Calculations on a neutral rhenium-on-molybdenum antisite (ReMo) (site 1 of 2) in ReMo3S8 (Imm2, orthorhombic) (24-atom host supercell, chemical potentials taken from the elemental phases) with MACE-MPA-0 (machine-learned potential) (remark: doubtful: it includes the strain energy of another functional's geometry) yield a defect formation enthalpy ΔHf of 1.33 eV.